First-principles data

derived from HSE06, and from the study of doping limits (r²SCAN, against HSE06's band edges) run on Ga3AlN4 [Cm] finished: width of the Fermi-level window between the doping limits = 4.25 eV